{"formula": "RbCs2P", "sg": "Fm-3m", "xc": "TASK", "hole effective mass (harmonic mean over directions) [m0]": 1.278}
{"formula": "GaSc2YN4", "sg": "Pm", "xc": "r²SCAN+SOC", "hole effective mass (harmonic mean over directions) [m0]": 0.650}
{"formula": "Al3As2Sb", "sg": "P3m1", "xc": "r²SCAN-L", "hole effective mass (harmonic mean over directions) [m0]": 0.267}
{"formula": "Ba2Ca2ZnCdS6", "sg": "Amm2", "xc": "DFT (PBEsol)", "hole effective mass (harmonic mean over directions) [m0]": 0.567, "highest zone-center phonon frequency of the computed cell [cm⁻¹]": 312.5}
{"formula": "BaSrAuP", "sg": "F-43m", "xc": "r2SCAN meta-GGA", "hole effective mass (harmonic mean over directions) [m0]": 0.261, "G_H [GPa]": 24.03, "VRH Young's modulus [GPa]": 61.17, "C11 [GPa]": 96.53, "C12 [GPa]": 19.01}
{"formula": "SnAs2Te4", "sg": "R-3m", "xc": "r²SCAN+rVV10", "remark": "doubtful: the gap is so narrow that the bands may be inverted", "hole effective mass (harmonic mean over directions) [m0]": 0.118}
{"formula": "Pt2ZnMgO6", "sg": "R3", "xc": "TASK", "hole effective mass (harmonic mean over directions) [m0]": 1.777}
{"formula": "Ti2Pt2GePb", "sg": "R3m", "xc": "rev-vdW-DF2", "hole effective mass (harmonic mean over directions) [m0]": 0.699}
{"formula": "Al7As4Sb3", "sg": "R3m", "xc": "DFT-LDA", "hole effective mass (harmonic mean over directions) [m0]": 0.246}
{"formula": "CdGeTeO6", "sg": "P312", "xc": "MS0", "hole effective mass (harmonic mean over directions) [m0]": 1.124}
{"formula": "VKBr4Cl2", "sg": "I-4m2", "xc": "r2SCAN meta-GGA", "hole effective mass (harmonic mean over directions) [m0]": 1.878}
{"formula": "GaIn4P4As", "sg": "Imm2", "xc": "AK13", "hole effective mass (harmonic mean over directions) [m0]": 0.272}
{"formula": "Ta2Mg2O7", "sg": "C2/m", "xc": "DFT (PBEsol)", "hole effective mass (harmonic mean over directions) [m0]": 1.603, "G_H [GPa]": 32.37, "VRH Young's modulus [GPa]": 88.25, "polycrystalline Poisson's ratio ν (Hill average)": 0.363, "longitudinal sound speed in the polycrystalline material [km/s]": 5.085}
{"formula": "Cd3Zn2SSe4", "sg": "Imm2", "xc": "r2SCAN meta-GGA", "hole effective mass (harmonic mean over directions) [m0]": 0.298}
{"formula": "MgNa2SiTe4", "sg": "I-42m", "xc": "r2SCAN meta-GGA", "hole effective mass (harmonic mean over directions) [m0]": 0.683}
{"formula": "RhKTe2", "sg": "R-3m", "xc": "DFT (PBEsol)", "remark": "doubtful", "hole effective mass (harmonic mean over directions) [m0]": 0.554}